* amorphous SiO2 with 4.1 OH per nm², band of the bend of OH bonded to Si (mixed with the motion of the slab's own bonds; the lower in wavenumber of 2 such; one mode per cell) at the reacting site before the step O-H* + SiHCl3 → O-SiHCl2* + HCl, 1.5 nm² cell: rev-vdW-DF2 (remark: not checked against measurements; one small patch, and a learned potential made the glass; less sure, as it couples to atoms that were held) IR band intensity per simulation cell (electric field along the surface normal) 20 km/mol